Au2Cu3InSn6 in P-3m1, (10-10) surface, 3.7 Å film by HSE06 hybrid DFT (remark: doubtful) → work function 4.53 eV
TiNb₂Si₆ in C222, (001) slab, thickness t = 19.7 Å by DFT (PBEsol) → surface energy 2.49 J/m2
VRu₂Zn in Fm3̄m, (110) slab, thickness t = 6.3 Å by r2SCAN+SOC (remark: doubtful: it includes the strain energy of another functional's geometry) → surface energy 2.42 J/m2
Mg₂TiAu₃ in P4/mmm, (110) slab, thickness t = 8.9 Å by mBEEF → calculated band gap 0.00 eV
Y₂Te₃ in Fddd, (001) slab, thickness t = 19.3 Å by DFT-LDA → electron affinity 4.43 eV
PdTl₂ in I4/mcm by HSE12 → density of states within about 0.4 eV of the Fermi level 0.314 states/eV per atom
chalcopyrite ZnGeAs₂ in I4̄2d by rSCAN → calculated widest gap near the Fermi level 0.581 eV, calculated gap between filled and empty levels 0.581 eV; vs lab value: band gap = 1.15 eV (chalcopyrite, at Γ)
RuCo2Cu4Au2 in Immm by r2SCAN meta-GGA (remark: doubtful: the cell and its end members may not have kept one structure) → energy of mixing from RuCu4Au4 and RuCo4Cu4 in the I4/mmm structure 47.76 meV/atom